{"formula": "3C-SiC", "sg": "No. 216", "case": "zirconium substitutional on silicon, neutral, defect concentration 1 × 10²⁰ cm⁻³", "xc": "r²SCAN + T-matrix and Boltzmann transport", "remark": "this method missed its lab check; may not be converged in the phonon mesh", "reduction of the lattice thermal conductivity at 300 K [%]": 58, "added thermal resistivity at 300 K [m K/kW]": 2.8}